{"compound": "Sb2Te2SeS", "space_group": "P-1", "method": "SOGGA", "G_VRH [GPa]": 12.02, "modulus of elasticity (Hill average) [GPa]": 30.81, "highest phonon frequency at q = 0 for the cell used in the calculation [cm-1]": 301.1, "excess enthalpy over a mechanical mixture of C2/m SbTeSe and C2/m SbTeS [meV/atom]": 4.050, "Poisson's ratio νH in the Hill approximation": 0.282, "polycrystalline longitudinal sound velocity [km s⁻¹]": 2.542}
{"compound": "Rh-Co-Al compound Rh₂CoAl₄", "space_group": "P4/mmm", "system": "neutral Co_{Rh} center (site 2 of 2), 28-atom cell", "method": "HSE06", "density of states within about 0.4 eV of the Fermi energy [states/eV per atom]": 0.303}
{"compound": "CaY₂InN (calcium yttrium indium nitride)", "space_group": "P4/mmm", "method": "PET-OMAD-S (machine-learned potential)", "C44 [GPa]": 60.72, "Poisson's ratio νH in the Hill approximation": 0.202}
{"compound": "Ir-Ni-Cu compound IrNiCu₂", "space_group": "P4mm", "system": "(110) face, 9.2 Å film", "method": "HSE06", "remark": "doubtful: it includes the strain energy of another functional's geometry", "γ_surf [J/m^2]": 2.11}